Calculated properties

[HSE06 hybrid DFT] Ac2NiCoO6 in R-3, #148: largest atomic moment = 1.63 μB, magnetisation = 0.30 T, lead of parallel spins over the best other order = 7 meV per magnetic atom
[GGA-PBE] La4Eu3Rh4Te5 in R-3m, #166: density = 7.15 g/cm³, energy above competing phases = 14 meV/atom, cohesive energy = 4.88 eV/atom, states at Fermi level = 0.30 per eV per atom
[HSE06 hybrid DFT] K4CuF6 in I4/mmm, #139: magnetic moment = 0.09 μB per atom
[r2SCAN meta-GGA] RbMn2RuO6 in C2/m, #12: formation energy = -1.80 eV per atom
[r2SCAN meta-GGA] NbV2Ru in Fm-3m, #225: magnetic moment = 0.00 μB per atom
[r2SCAN meta-GGA] Ta3WNi4 in P4/mmm, #123: density = 14.32 g/cm³, energy above competing phases = 37 meV/atom, cohesive energy = 6.54 eV/atom, states at Fermi level = 0.54 per eV per atom
[r2SCAN meta-GGA] Sc3B2N4 in Immm: density = 3.93 g/cm³, energy above competing phases = 249 meV/atom, cohesive energy = 6.40 eV/atom, states at Fermi level = 0.11 per eV per atom
[r2SCAN+rVV10] Ca5Sn3H in I4/mcm, #140: largest atomic moment = 0.07 μB, magnetisation = 0.03 T, size of the spin polarisation at Fermi level = 16 %, lead of parallel spins over the best other order = 1 meV per magnetic atom